crystal; space group; method; magnetic moment per atom [μ_B/atom]
As₂Ni₂Zn; P-1; r²SCAN+rVV10; 0.00
As₃Mn₁₂NTe₆; Cm; r²SCAN+rVV10; 0.00
L12 Ni₃Ti; Pm-3m; DFT-r2SCAN; 0.00
O₅Sc₂Se; P-1; r²SCAN+rVV10; 0.00